Simulation summary

| Crystal | System | Theory | Remark | Result |
|---|---|---|---|---|
| clean Si-Co-Si trilayer-terminated CoSi2(111) | surface Co atom (bonded to 7 Si, and to S of the adsorbate; 0.5 Å below the adsorbate-free surface's top heavy atom) beside intact adsorbed thiophene, surface coverage 0.91 nm⁻² | PBEsol ΔSCF on r²SCAN+rVV10 geometries | its lab check passed, but had no case like this | binding energy offset of the cobalt 2p3/2 photoemission peak from the substrate's own peak -0.05 eV |
| adsorbate-free Co(0001) | surface Co atom (bonded to 9 Co, and to S of the adsorbate; 0.1 Å above the adsorbate-free surface's top heavy atom; one of 2 alike) beside reacted MeSH (split into CH3S (on Co) and H (on Co)), surface coverage 1.19 nm⁻² | r²SCAN ΔSCF on r²SCAN+rVV10 geometries | its lab check passed, but had no case like this; other products may be lower; about the mean of a spin-split line | binding energy offset of the cobalt 2p3/2 photoemission peak from the substrate's own peak -0.11 eV; initial-state contribution to the Co 2p3/2 core-level shift relative to the substrate peak -0.16 eV; final-state term of ΔEB(Co 2p3/2) relative to the substrate peak 0.05 eV |